Crystal, Space group, Theory, Result
cubic V-Os-Pd compound V6OsPd, "Pm-3, No. 200", PBEsol, λ × mean-squared phonon energy 217 meV²; ωln 24.7 meV
hexagonal Pa-Pt compound PaPt3, "P6_3/mmc, No. 194", PBEsol, λ × mean-squared phonon energy 35 meV²; ωln 10.2 meV
orthorhombic Th-Sn compound ThSn2, "Cmcm, No. 63", PBEsol, λ × mean-squared phonon energy 36 meV²; ωln 11.1 meV
cubic LiMgPtSb (lithium magnesium platinum antimonide), "F-43m, No. 216", PBEsol, λ × mean-squared phonon energy 55 meV²; ωln 11.2 meV
CsCl-type CaPd, Pm-3m, PBEsol, λ × mean-squared phonon energy 28 meV²; ωln 8.9 meV
Li2RhGa, F-43m, PBEsol, λ × mean-squared phonon energy 182 meV²; ωln 16.8 meV; μ₀H_c(0 K) 0 mT
LuYRh2, P4/mmm, r2SCAN, λ × mean-squared phonon energy 16 meV²; r2SCAN logarithmically averaged phonon energy ħω_log 11.4 meV
tetragonal RbCaAg2Te4 (rubidium calcium silver telluride), "I4mm, No. 107", PBEsol, λ × mean-squared phonon energy 33 meV²; ωln 7.8 meV
LaRu2Al2B, P4/mmm, r2SCAN, λ × mean-squared phonon energy 181 meV²; r2SCAN logarithmically averaged phonon energy ħω_log 21.0 meV
orthorhombic Ca-Au compound CaAu, "Cmcm, No. 63", PBEsol, λ × mean-squared phonon energy 51 meV²; ωln 9.0 meV
tetragonal Sc-Ag compound ScAg2, "I4/mmm, No. 139", r2SCAN, λ × mean-squared phonon energy 51 meV²; r2SCAN logarithmically averaged phonon energy ħω_log 14.1 meV
cubic Sc-Nb-Ru compound ScNbRu2, "Fm-3m, No. 225", PBEsol, λ × mean-squared phonon energy 38 meV²; ωln 21.8 meV
monoclinic Sr-Ni-Pd-Cu compound Sr4NiPdCu2, "Pm, No. 6", r2SCAN, λ × mean-squared phonon energy 28 meV²; r2SCAN logarithmically averaged phonon energy ħω_log 10.3 meV
tetragonal Ni5GaAs (nickel gallium arsenide), "P4/mmm, No. 123", PBEsol, λ × mean-squared phonon energy 31 meV²; ωln 16.7 meV
C15 CaAl2, Fd-3m, PBEsol, λ × mean-squared phonon energy 220 meV²; ωln 24.0 meV
rhombohedral Ni3InSnS2 (nickel indium tin sulfide), "R-3m, No. 166", PBEsol, λ × mean-squared phonon energy 159 meV²; ωln 15.8 meV